Calculated properties

Within PBE+D3(BJ), TiSnSe4 (space group P3m1) (+0.75% uniaxial strain along [0001]) (remark: without LO-TO splitting) is found to have a highest Γ-point phonon frequency of 271 1/cm.
Mn4SiGe3 (space group R3) (-3% biaxial strain in the (11-20) plane) was studied in DFT (PBE) (remark: doubtful: the run may have ended in a false, metastable or unconverged electronic or spin state), where its theoretical density equals 7.865 g/cm3, its average distance from each atom to its closest neighbor equals 2.338 Å, its shortest Ge nearest-neighbour distance equals 2.336 Å, its longest Ge bond length in the first coordination shell equals 2.935 Å and its strain along the (11-20) plane normal equals 0.142 %.